First-principles data

CrMn2Pt [Fm-3m] | HSE06 | mean density of states in a window of roughly ±0.2 eV centred on E$_F$ 0.606 states/eV per atom | electron spin polarization in an energy window around E$_F$ -74.78 % | maximum atom-resolved spin moment 4.231 μ_B
La2ScTe [R-3m] | LDA | mean density of states in a window of roughly ±0.2 eV centred on E$_F$ 1.587 states/eV per atom | mean Fermi velocity ⟨v$_F$⟩ 1.794 10⁵ m/s